Simulation summary

| Formula | Symmetry | System | Functional | Remark | Result |
|---|---|---|---|---|---|
| hexagonal gallium(III) nitride | - | cadmium–beryllium complex (Cd_{Ga}–Be_{i}), charge +1, C1 but nearly Cs symmetry, local vibrational mode: the 4th highest of 7, in a phonon gap | r2SCAN meta-GGA | its lab check passed, but had no case like this | ω_harm 494 cm-1 |
| H2O2-induced Si–Ge bond oxidation with F⁻ participation in aqueous medium for a cluster mimicking SiGe (Si(OH)3-GeH3) | - | 3 additional explicit water molecules, 1 M preassociated etchant, stepwise oxidation | r2SCAN-D4/SMD//B3LYP-D4 | this method missed its lab check | Gibbs energy change ΔG for forming the prereaction complex from the separated reactants at 25 °C -3.7 kJ/mol; activation free energy from the separated reactants to the first transition state (Si–F bond formation) at 25 °C 29.4 kJ/mol; relative free energy ΔG of the adduct IM1 at 25 °C (separated reactants taken as zero) 17.2 kJ/mol; free energy of the second transition state (Si–Ge bond breaking) relative to the isolated reactants at 25 °C 26.4 kJ/mol; relative free energy of the bond-cleaved second intermediate bearing a new group on its center (25 °C, sum of isolated reactants set to zero) -9.1 kJ/mol; Gibbs energy of the third transition state relative to the separated reactants (Ge-O forms, O-O breaks and H transfer, 25 °C) 12.3 kJ/mol |
| alpha-quartz SiO2 | P3221 | Os on Si's site, charge +2, spin 1, about C2 symmetry | DD-PBE0 on HSE06 geometries | the ground state is unsure | integrated spin density summed over all O sites 0.82 electrons; integrated spin density summed over all Os sites 1.16 electrons; integrated spin density summed over all Si sites 0.02 electrons |
| amorphous In2O3 (a-In2O3) | - | O atom (bonded to 4 In; 3.77 Å from the defect) at interstitial H (charge +1; as a hydroxyl; nearest metals In at 2.4 Å, In at 2.4 Å, In at 2.5 Å, In at 2.7 Å and In at 3.5 Å) | r2SCAN meta-GGA | such values missed their lab check; a learned potential made the glass; the structure isn't a minimum in HSE06 | nuclear quadrupole coupling constant C_Q of ¹⁷O -1.07 MHz; quadrupolar asymmetry 0.85 |
| hydrogen-passivated Si(100)-2×1 surface with a single H on every dimer atom | - | surface Si atom (bonded to H and 2 Si, and to F of the adsorbate; 0.1 Å above the adsorbate-free surface's top heavy atom) beside adsorbed atomic F, surface coverage 0.85 nm⁻² | r2SCAN on r2SCAN+rVV10 geometries | a bond of the surface opens | ground-state QTAIM charge of Si 1.40 e; Bader charge on core-ionised Si, counting the hole's positive charge 0.41 e |
| gaseous N2H | - | name: diazenyl radical | binary-encounter-Bethe (BEB) theory on G0W0 levels//ωB97X-D3(BJ) | not checked against measurements | Maxwellian electron-impact ionization rate coefficient at Te = 2 eV 7.1e-17 m³/s; Maxwellian electron-impact ionization rate coefficient at Te = 3 eV 5.5e-16 m³/s; Maxwellian electron-impact ionization rate coefficient at Te = 5 eV 3.7e-15 m³/s; Maxwellian electron-impact ionization rate coefficient at Te = 10 eV 2.1e-14 m³/s |
| bare (0001) face of Ru | - | one impact of a neutral 25 eV Ar atom, 0 K slab, normal-incidence trajectory whose line lies 0.77 Å from one Ru at the top and 1.30 Å from another Ru 2.0 Å under the top | r2SCAN molecular dynamics | one trajectory, not a mean | kinetic energy Ek of Ar after scattering from the surface 11.47 eV; kinetic energy of reflected argon normalised to its impact energy (E/E0) 45.9 %; Ar reflection angle (from the surface normal) 37 °; lab-frame scattering angle of reflected Ar w.r.t. its incident direction 143 ° |
| amorphous In-Ga oxide (In:Ga = 3:1) | - | Ga atom (bonded to 5 O; 3.39 Å from the defect) at interstitial H (charge -1; as H on metal; nearest metals In at 1.9 Å, In at 2.0 Å, Ga at 2.7 Å, In at 3.2 Å and In at 3.2 Å) | r2SCAN meta-GGA | not checked against measurements; a learned potential made the glass; usually not the lowest form at this charge; includes a lasting rearrangement of the glass; without the cell's charged background, about 0.2 eV higher per unit of positive charge; with the core hole its sign may differ | initial-state Ga 1s core-level binding energy shift relative to the Ga average in the defect-free film 0.23 eV; Ga 1s BE shift (initial state only, same atom, defective minus pristine) 0.03 eV |